Simulation summary

[r2SCAN+rVV10 shifted to the HSE06 gap] K6Tl2Sb3 [C2/c]: long-wavelength refractive index = 3.75, electronic dielectric constant = 14.0, real refractive index (589 nm) = 3.66, optical anisotropy Δn in the long-wavelength limit = 1.371, refractive-index anisotropy at 589 nm = 1.221, direct optical absorption onset E_onset at 1 μm⁻¹ = 0.59 eV
[r2SCAN+U] K4Co(PO4)2 [C2/m]: energy above hull (E_hull) = 5 meV atom⁻¹, ρ_calc = 3.14 g cm⁻³